Computed values

According to DFT-r2SCAN, a Ge dangling bond (backed by two Ge and one O) near the interface of Al2O3 on Ge(001) (0.2 Å into the Ge from interface 2, the lower (001) face of Ge against Al2O3) (remark: one site in one model; shallow levels aren't counted) has a Fermi-level-independent charge state within the band gap of Ge of -1 e.
At the HISS level, V_O near the GeO2/Ge(001) interface (d = 2.5 Å from interface 2 into a-GeO2, local coordination 2 × Ge) (remark: one site in one model; shallow levels aren't counted) shows a Fermi-level-independent charge state within the band gap of Ge of 0.00 e.
According to HISS, V_O near the HfO2/Ge(001) interface (interface no. 2, lower (001) face of Ge/amorphous HfO2, 5.8 Å from the interface into the HfO2, site coordinated by 4 Hf) (remark: one site in one model; shallow levels aren't counted; includes a wider rearrangement of the stack; a lower structure may be missing) has a Fermi-level-independent charge state within the band gap of Ge of 2 e.
According to DFT-HSE06, a Si dangling bond (backed by two O and one Ge) with added H near the interface of SiO2 on Ge(001) (depth in a-SiO2 = 1.1 Å, relative to interface 2) (remark: one site in one model; shallow levels aren't counted; a lower structure may be missing) has a Fermi-level-independent charge state within the band gap of Ge of 0.00 e.